DFT results

We ran HSE06 on r2SCAN geometries on an O atom (neighbours Zn at 2.03 Å (which has 4 O), In at 2.12 Å (5 O), Zn at 2.15 Å (5 O), In at 2.16 Å (6 O); 4.91 Å from the defect) at an O vacancy (charge +1; the missing O was bonded to 1 Ga and 2 Zn; nearest metals Ga at 1.8 Å, Zn at 1.9 Å, Zn at 2.2 Å, Zn at 3.2 Å and Zn at 3.5 Å) in reduced-density amorphous InGaZnO4 (ρ = 5.53 g cm⁻³) (remark: not checked against measurements; a learned potential made the glass; this form is never the stable one in HSE06) and found that its one-third of the trace of the ¹⁷O hyperfine tensor is -71.0 MHz, its smallest-magnitude principal value of the ¹⁷O hyperfine tensor is -55.0 MHz, its intermediate-magnitude principal value of the ¹⁷O hyperfine tensor is -55.0 MHz and its largest-magnitude principal value of the ¹⁷O hyperfine tensor is -103 MHz.